Simulation summary

Y2O3(110)/InAs(110) by r2SCAN+rVV10 -> ideal work of separation 0.62 J/m², minimum interfacial distance 2.15 Å, potential step due to the interface dipole -1.48 eV
WS2(0001)/AlGaAs2(112) [zincblende (110)] by r2SCAN+rVV10 -> ideal work of separation 0.25 J/m², minimum interfacial distance 3.41 Å, potential step due to the interface dipole 0.04 eV